Q: What does BEEF-vdW give for orthorhombic AgAuCu4Ga2Te8 (No. 44) (remark: doubtful: it includes the strain energy of another functional's geometry)?
A: The excess enthalpy over a mechanical mixture of Amm2 AuCu2GaTe4 and Amm2 AgCu2GaTe4 is -0.303 meV/atom.